compound; space group; functional; result
La7CoCl12; R-3; hybrid DFT (HSE06); calculated band gap Eg 0.59 eV
BiAg₅Se₆; C2/m; DFT (r2SCAN); "ratio of absorption cross-section to particle volume for a small sphere suspended in water at wavelengths of 400 to 700 nm 22 μm²/μm³; ratio of absorption cross-section to particle volume for a small sphere suspended in water at wavelengths of 700 to 1350 nm 6.7 μm²/μm³"
Mg2Pd4Ga3; C2/m; DFT (r2SCAN); "bandwidth of hyperbolic dispersion 0.00 eV; mean ε2 over 800–2500 nm (interband only, no Drude term) 32"
C₁₂H₁₀Br₄Hg₂N₄; P-1; r2SCAN+rVV10 shifted to the HSE06 gap; "E_onset (direct absorption, α = 1/μm) 2.86 eV; calculated absorption onset relative to the band gap 0.07 eV; E_onset (direct absorption, α = 10/μm) 3.21 eV; absorption coefficient at 589 nm from direct transitions 0.00 per μm; ideal solar cell efficiency for a 0.5 μm thick absorber with direct absorption only 6.0 %"
HoCo2Si2; I4/mmm; DFT (r2SCAN); "bandwidth of hyperbolic dispersion 0.00 eV; mean ε2 over 800–2500 nm (interband only, no Drude term) 32"
Ni2P; Pnma; DFT (r2SCAN); "imaginary part of the dielectric constant due to interband transitions at 3 eV 11; imaginary part of the dielectric constant due to interband transitions at 5 eV 7.3"
Ga₄Zn₄Ca₃; Immm; DFT (r2SCAN); "n(Zn 3d) per atom summed over filled states 10; barycentre of the filled part of the Zn 3d band referenced to the Fermi energy -7.42 eV; n(Ga 4s) per atom summed over filled states 1.5; barycentre of the filled part of the Ga 4s band referenced to the Fermi energy -6.34 eV; n(Ga 4p) per atom summed over filled states 3.3; barycentre of the filled part of the Ga 4p band referenced to the Fermi energy -2.19 eV"
BiSbBr6; C2; r2SCAN+rVV10; effective mass of electrons 0.71 mₑ
Pd₂LaGe₂; P4/nmm; DFT (r2SCAN); mean atomic volume 19.5 Å3/atom
NaCrAsO; Pmma; DFT (r2SCAN); "main component Vzz of the EFG tensor at O -1.88 ×10²¹ V/m²; η of the EFG at O 0.47; magnitude of CQ(O) 1.16 MHz; position of the highest-frequency peak in the oxygen NQR spectrum 0.335 MHz"
C3HAg2N3O3; C2/c; r2SCAN+rVV10; energy separation between the two highest valence bands 0.14 eV
SrTa2F11; Ibam; DFT (r2SCAN); density of states at the Fermi energy 0.064 per eV per atom